## H–Si(100)(2×1) with one Si–H bond per dimer atom, band of the Si-H stretch of SiH bonded to three Si (3 modes per cell) at the reacting site before the step Si-H* + Hf(NEtMe)4 → Si-Hf(NEtMe)3* + HNEtMe, cell area 1.2 nm²
rev-vdW-DF2 results
average bond length for the stretching mode: 1.505 Å

## hydroxylated (101) face of α-cristobalite SiO2 with 4.9 OH nm⁻² present as single silanols, band of the O-H stretch of hydrogen-bonded OH bonded to Si (the lower in wavenumber of 2 such; one mode per cell) at the reacting site after the step O-SiH3* + H2O → O-SiH2(OH)* + H2 (earlier: SiH3(NiPr2) binds at O-H and loses NiPr2 as HNiPr2), cell area 1.6 nm²
DFT-PBEsol results
remark: the product may have lower forms
average bond length for the stretching mode: 1.001 Å